Calculated properties

| Crystal | System | Theory | Remark | Result |
|---|---|---|---|---|
| aqueous-phase scission of the molybdenum–oxygen bond in MoO2(OH)-OMoO2OH (a molecular model for MoO3) by HF | 1 further explicit water, etchant at 1 mol/L, a path on which the metal first binds the new group | ωB97M-V/SMD//B3LYP-D4 | this method missed its lab check; includes the metal's uptake of water; the metal may hold too few waters; forms with a further bridge, which can be much lower, were left out | electronic energy of the pre-reaction complex with respect to the separated reactants -33.3 kJ mol⁻¹; ΔEel(separated reactants → TS1, Mo–F formation + H transfer) -22.2 kJ mol⁻¹; electronic energy, with respect to the isolated reactants, of the intermediate with the bond unbroken and a new group other than H2O bound to the metal centre -81.1 kJ mol⁻¹; Eel(product complex) − Eel(separated reactants) -26.7 kJ mol⁻¹ |
| OH⁻ attack on the Si-O bond of the cluster Si(OH)3-OC(O)CH3 representing deposited SiO2, aqueous phase | 3 further explicit waters, etchant at 1 mol/L, associative path | ωB97M-V/SMD//B3LYP-D4 | this method missed its lab check | electronic energy of the pre-reaction complex with respect to the separated reactants -101.3 kJ mol⁻¹; electronic energy of the first transition state (Si–O bond formation with 2 hydrogen transfers) with respect to the isolated reactants -49.7 kJ mol⁻¹; electronic energy change on forming the intermediate adduct from the isolated reactants -112.8 kJ mol⁻¹; TS2 electronic energy (Si-O bond breaks, vs. free reactants) -108.4 kJ mol⁻¹; Eel(product complex) − Eel(separated reactants) -145.0 kJ mol⁻¹ |
| reaction of aqueous OH⁻ and N(CH3)4⁺ with Si(OSiH3)(SiH3)2-H that breaks its Si-H bond (a cluster representing the native oxide on silicon) | 3 further explicit waters, etchant at 1 mol/L, its parts already together, associative path | ωB97M-V/SMD//B3LYP-D4 | this method missed its lab check | electronic energy of the pre-reaction complex with respect to the separated reactants -30.4 kJ mol⁻¹; ΔEel(separated reactants → TS1, Si–O formation + H transfer) -31.7 kJ mol⁻¹; electronic energy of formation of the first intermediate (adduct) from the isolated reactants -74.3 kJ mol⁻¹; electronic energy change from the isolated reactants to the second intermediate (bond cleaved, center bearing a new group) -33.8 kJ mol⁻¹; ΔE(TS3, H transfer) relative to isolated reactants -32.8 kJ mol⁻¹; Eel(product complex) − Eel(separated reactants) -132.5 kJ mol⁻¹ |
| the aqueous oxidation of the Si-Ge bond of Si(GeH3)(OH)2-GeH3 (a cluster model of SiGe) by HO2⁻ | 6 further explicit waters, etchant at 1 mol/L, multistep oxidation | ωB97M-V/SMD//B3LYP-D4 | this method missed its lab check | electronic energy of the pre-reaction complex with respect to the separated reactants -88.5 kJ mol⁻¹; relative electronic energy of TS1 (Si–O bond forming, separated reactants = 0) -49.7 kJ mol⁻¹; electronic energy change on forming the intermediate adduct from the isolated reactants -79.0 kJ mol⁻¹; ZPE-uncorrected electronic energy of TS2 relative to separated reactants, Ge-O forming, Si-Ge and O-O breaking plus H transfer -44.3 kJ mol⁻¹; Eel(product complex) − Eel(separated reactants) -548.1 kJ mol⁻¹ |